the Hf-Pd-Zn compound Hf₄PdZn [Cmmm] was studied in r2SCAN meta-GGA (remark: without LO-TO splitting), where its highest zone-center phonon equals 173 cm⁻¹.